We ran the learned potential PET-OMATPES, at its own relaxed structure and not DFT's on Ca$_{2}$NiSn (space group P6$_{3}$/mmc) and found that its V$_{0}$ (MLIP-relaxed structure) is 24.88 Å³/atom, its ML-potential energy of formation for structures optimised with the same potential is -0.316 eV/atom and its formation energy with respect to competing phases, with relaxations and energies from the same ML interatomic potential is 252 meV per atom.
We ran the learned potential PET-OMATPES, at its own relaxed structure and not DFT's on HfNi$_{2}$N (space group P2$_{1}$/c) and found that its V$_{0}$ (MLIP-relaxed structure) is 11.28 Å³/atom, its ML-potential energy of formation for structures optimised with the same potential is -0.936 eV/atom and its formation energy with respect to competing phases, with relaxations and energies from the same ML interatomic potential is 51 meV per atom.
When Mg$_{2}$ZrO$_{4}$ (space group Pnma) is calculated with the learned potential PET-MAD, at its own relaxed structure and not DFT's, the V$_{0}$ (MLIP-relaxed structure) is 10.29 Å³/atom, the ML-potential energy of formation for structures optimised with the same potential is -3.163 eV/atom and the formation energy with respect to competing phases, with relaxations and energies from the same ML interatomic potential is 153 meV per atom.
We ran the learned potential PET-MAD, at its own relaxed structure and not DFT's on ScRu3Au (space group P21/c) and found that its V$_{0}$ (MLIP-relaxed structure) is 15.73 Å³/atom, its ML-potential energy of formation for structures optimised with the same potential is -0.327 eV/atom and its formation energy with respect to competing phases, with relaxations and energies from the same ML interatomic potential is 70 meV per atom.